Calculated properties

## NaAgS [Pnma], at 2 GPa
LDA results
atomic volume: 17.5 A^3/atom

## GeSc₄Te₇ [P3̄m1]
rev-vdW-DF2 results
atomic volume: 29.2 A^3/atom

## LaSbN₂Br₂ [Pmm2]
PBE+D4 results
theoretical band gap: 0.00 eV

## CdZnGa₄O₈ [F4̄3m]
GFN1-xTB (tight binding) results
isotropic aggregate V_P: 4.672 km/s
aggregate shear-wave velocity V_S: 2.280 km/s
θ_D from elastic constants: 334.2 K

## La₂Pd₃IrGa₄ [P4mm]
PET-MAD-S 1.6 (machine-learned potential) results
remark: without LO-TO splitting
highest phonon wavenumber at q = 0 (without LO–TO splitting): 207 1/cm

## Hg2Zn2Se2TeS [P3m1]
PET-MAD-S 1.6 (machine-learned potential) results
ΔH_f: -0.48 eV per atom

## Pb2TiSnO6 [P4mm]
PBEsol results
atomic volume: 13.0 A^3/atom

## Ga₃N₂As [Imm2]
PBEsol results
density of states within about 0.2 eV of the Fermi energy: 0.055 states/eV per atom
shear modulus (VRH average): 70.25 GPa
Hill-averaged Young's modulus: 177.9 GPa
Poisson's ratio ν_H in the Hill approximation: 0.266
empirically estimated Vickers hardness: 10.61 GPa
isotropic aggregate V_P: 6.071 km/s

## HfSi₂N₄ [Cc]
PET-OMAD-S (machine-learned potential) results
atomic volume: 10.6 A^3/atom

## In₃GaN₄ [Pm], -1.5% biaxial strain in the (001) plane
GFN1-xTB (tight binding) results
atomic volume: 15.8 A^3/atom

## HfTiSiGe [Pmm2]
RPBE results
density of states within about 0.2 eV of the Fermi energy: 0.465 states/eV per atom

## BaPbSn₂O₆ [Cm]
PBEsol results
remark: doubtful: it relaxed to a cell whose proportions differ from the given one's by over 8%
lowest ω_opt(Γ) (< 0 if imaginary): -34.88 1/cm

## ZrSSe [C2/m], on the lattice of SnSSe
LDA results
theoretical band gap: 0.43 eV
measured: ZrSSe (P-3m1): band gap 1.46 eV (single crystal, n-type, approximate)

## GeSb₂SeTe₃, sheet, +1.5% biaxial strain in its plane
r2SCAN results
remark: doubtful
electron affinity (EA): 4.96 eV

## spinel MgLu₂S₄, started as Fd-3m
mBJ results
theoretical lowest direct bandgap: 3.245 eV

## Sc₂InAlN₄ [P2/m]
PBE results
lowest ω_opt(Γ) (< 0 if imaginary): 132.2 1/cm
ε_∞ (isotropic average): 8.521
long-wavelength index of refraction (isotropic average): 2.919